compound, system, theory, remark, result
"amorphous SiO2 with an OH density of 4.1 per nm², holding the product of O-H* + MoO2Br2 → O-MoO2Br* + HBr", "reaction MoO2Br* + H2 → MoHOBr(OH)*, A = 1.45 nm², P = 10 Pa", transition-state theory on optB88-vdW//r2SCAN+rVV10, "not checked against measurements; a lower path may exist; one patch of a glass that a learned potential made; the product can fall back, so it assumes a further step that takes 1 s; the slab has a lower form; with estimated vibrations", "log10 of the net rate per site in s⁻¹, ignoring competing reactions (150 °C) -15.1; log10 of the net rate per site in s⁻¹, ignoring competing reactions (250 °C) -13.4; log10 of the net rate per site in s⁻¹, ignoring competing reactions (350 °C) -13.1; log10 of the net rate per site in s⁻¹, ignoring competing reactions (450 °C) -12.9"
β-Si3N4(0001) with 6.0 OH/nm² and 6.0 NH/nm², "reaction O-[C3H9Si]* + Ru(EtCp)2 → O-Ru(EtCp)* + [C3H9Si]EtCp (Ru(EtCp)2 = bis(ethylcyclopentadienyl)ruthenium) at a full inhibitor layer of (dimethylamino)trimethylsilane (bound by SiMe3(NMe2) + H* → SiC3H9* + C2H7N; 2.0 per nm²), less one molecule per cell,, A = 1.50 nm², P = 10 Pa", transition-state theory on rev-vdW-DF2//r2SCAN+rVV10, "not checked against measurements; from a constrained structure, not a true saddle; the final products' energy is unknown; the slab has a lower form; with estimated vibrations", "log10 of the net rate per site in s⁻¹, ignoring competing reactions (150 °C) -58.2; log10 of the net rate per site in s⁻¹, ignoring competing reactions (250 °C) -47.3; log10 of the net rate per site in s⁻¹, ignoring competing reactions (350 °C) -39.9"
amorphous Al2O3 surface with an OH density of 7.2 nm⁻², "reaction O-H* + MoO2Br2 → O-MoO2Br* + HBr at a full inhibitor layer of bis(dimethylamino)dimethylsilane (bound by SiMe2(NMe2)2 + H* → SiC4H12N* + C2H7N; 1.8 per nm²), less one molecule per cell,, A = 1.11 nm², P = 10 Pa", transition-state theory on rev-vdW-DF2//r2SCAN+rVV10, not checked against measurements; one patch of a glass that a learned potential made; the slab has a lower form; with estimated vibrations, "log10 of the net rate per site in s⁻¹, ignoring competing reactions (250 °C) 3.9; log10 of the net rate per site in s⁻¹, ignoring competing reactions (400 °C) 2.9; log10 of the net rate per site in s⁻¹, ignoring competing reactions (550 °C) 2.2"
amorphous HfO2 with 6.7 OH per nm², "reaction Hf(NMe2)4 → HfC8H24N4(H)* (in which the surface's O-H bond parts, with what it took from the surface in brackets; Hf(NMe2)4 = tetrakis(dimethylamido)hafnium) at a full inhibitor layer of hexafluoroacetylacetone (enol) (bound by Hhfac + OH* → C5HO2F6* + H2O; 2.5 per nm²), 1.19 nm² cell, gas at 10 Pa", transition-state theory on r2SCAN+rVV10, "not checked against measurements; an unconfirmed saddle; one patch of a glass that a learned potential made; other bonds change too; the product can fall back, so it assumes a further step that takes 1 s; with estimated vibrations", "log10 of the net rate per site in s⁻¹, ignoring competing reactions (150 °C) -19.0; log10 of the net rate per site in s⁻¹, ignoring competing reactions (250 °C) -19.4; log10 of the net rate per site in s⁻¹, ignoring competing reactions (350 °C) -19.6"
clean Ru(0001), "reaction HfCl4 → HfCl3* + Cl* at a full inhibitor layer of acetylacetone (enol) (bound by Hacac → C5H7O2* + ½ H2; 2.5 per nm²), less one molecule per cell,, A = 1.57 nm², P = 10 Pa", transition-state theory on optB88-vdW//r2SCAN+rVV10, not checked against measurements; with estimated vibrations, "log10 of the net rate per site in s⁻¹, ignoring competing reactions (150 °C) 4.2; log10 of the net rate per site in s⁻¹, ignoring competing reactions (250 °C) 4.1; log10 of the net rate per site in s⁻¹, ignoring competing reactions (350 °C) 2.8"
clean W(110), "reaction Mo(CO)6 → Mo(CO)5* + CO* at a full inhibitor layer of acetylacetone (enol) (bound by Hacac → C5H7O2* + ½ H2; 2.7 per nm²), A = 1.48 nm², P = 10 Pa", transition-state theory on r2SCAN+rVV10, "not checked against measurements; from a constrained structure, not a true saddle; other bonds change too; the inhibitors move aside, over an unknown barrier; the product can fall back, so it assumes a further step that takes 1 s; the top may be a constrained point on the way into the layer; with estimated vibrations", "log10 of the net rate per site in s⁻¹, ignoring competing reactions (150 °C) -17.8; log10 of the net rate per site in s⁻¹, ignoring competing reactions (250 °C) -15.1; log10 of the net rate per site in s⁻¹, ignoring competing reactions (350 °C) -14.9"
"amorphous Si2N2O with 1.7 NH2, 3.4 OH and 3.4 NH per nm²", "reaction O-[C3H9Si]* + HfCl4 → O-HfCl3* + [C3H9Si]Cl at a full inhibitor layer of (dimethylamino)trimethylsilane (bound by SiMe3(NMe2) + H* → SiC3H9* + C2H7N; 2.5 per nm²), less one molecule per cell,, 1.18 nm² cell, gas at 10 Pa", transition-state theory on HSE06-D3(BJ)//r2SCAN+rVV10, not checked against measurements; its edge-sharing tetrahedra may be unusually reactive; one patch of a glass that a learned potential made; the slab has a lower form; with estimated vibrations, "log10 of the net rate per site in s⁻¹, ignoring competing reactions (150 °C) -7.9; log10 of the net rate per site in s⁻¹, ignoring competing reactions (250 °C) -6.4; log10 of the net rate per site in s⁻¹, ignoring competing reactions (350 °C) -5.6"
clean Cu(111), "reaction [C4H9S]* + TaCl5 → Cl* + [C4H9S]TaCl4 at a full inhibitor layer of butanethiol (bound by BuSH → C4H9S* + ½ H2; 6.1 per nm²), A = 1.48 nm², P = 10 Pa", transition-state theory on optB88-vdW//r2SCAN+rVV10, "not checked against measurements; from a constrained structure, not a true saddle; the final products' energy is unknown; the top may be a constrained point on the way into the layer; with estimated vibrations", "log10 of the net rate per site in s⁻¹, ignoring competing reactions (250 °C) -39.8; log10 of the net rate per site in s⁻¹, ignoring competing reactions (400 °C) -30.9; log10 of the net rate per site in s⁻¹, ignoring competing reactions (550 °C) -25.3"